First-principles data

formula, space group, case, theory, remark, result
ZrMoS2Te2, P3m1, "neutral Zr vacancy, 24-atom cell", LDA, -, mean density of states in a window of roughly ±0.4 eV centred on EF 0.291 states/eV per atom
alpha-SnO, P4/nmm, "Ge substituting for Sn, 1 in 16", rVV10, -, energy of substitution 0.50 eV
thorium telluride Th7Te12, "P-6, #174", "neutral C_i, 38-atom cell", PBEsol, -, mean density of states in a window of roughly ±0.4 eV centred on EF 0.282 states/eV per atom
τ4-FeAl3Si2, "Pbcn, #60", "Ge_Al (10-fold site), 1 in 12", vdW-DF-C09, doubtful, mean density of states in a window of roughly ±0.4 eV centred on EF 0.255 states/eV per atom
Ag4Cd2SnGeS8, "Pm, #6", -, LC-ωPBE, doubtful: it includes the strain energy of another functional's geometry, "E_mix (ref. Ag2CdGeS4 and Ag2CdSnS4, both Pmn21) 2.263 meV/atom"
hafnium tantalum carbide HfTa3C2, "P-3m1, #164", "Na_Hf, 16.7% Na", HSE06, -, mean density of states in a window of roughly ±0.4 eV centred on EF 0.321 states/eV per atom
scandium copper oxide Sc3CuO, "Cmcm, #63", -, PBEsol, -, lowest optical phonon frequency at Γ (imaginary shown as negative) 112.0 1/cm
CuBO2, "I-42d, #122", "(110) slab, 9.1 Å film", LDA, -, electron affinity 4.01 eV
W6IrCo intermetallic, "Pm-3, #200", "neutral Co_Ir, 32-atom cell", r2SCAN, -, mean density of states in a window of roughly ±0.4 eV centred on EF 0.851 states/eV per atom; spin polarization around the Fermi energy -11.69 %; total spin magnetic moment of the cell 11.99 μ_B; largest local magnetic moment (spin contribution) 1.717 μ_B
iron silicide Fe5Si3, "P6_3/mcm, #193", "In_Fe (15-fold site), 1 in 20", HSE06, doubtful, total spin magnetic moment of the cell 40.74 μ_B
Pd4Ni5 intermetallic, "I4/mmm, #139", -, PBEsol+DMFT, -, largest lasting magnetic moment of any d shell in the paramagnetic regime 0.562 μ_B; highest instantaneous on-site magnetic moment of the d electrons 1.056 μ_B; QP mass enhancement 2.692
Sn4GeSSe9, "Cm, #8", "freestanding sheet, 1 layer", optPBE-vdW, -, theoretical band gap 0.52 eV
Ni6Ga8Al, R-3, -, HSE06, -, theoretical band gap 0.00 eV
Rb3HCl2, "P-3m1, #164", "(10-10) slab, 11.7 Å film", HSE12, -, E_vac − E_VBM 4.37 eV
HfV2B6, P6/mmm, "(10-10) surface, 4.6 Å film", r2SCAN, -, work function 5.37 eV
Sb6SeTe8, "C2/m, #12", "freestanding sheet, 1 layer", rev-vdW-DF2, -, directional harmonic mean hole mass ⟨1/mh*⟩⁻¹ 0.369 m_0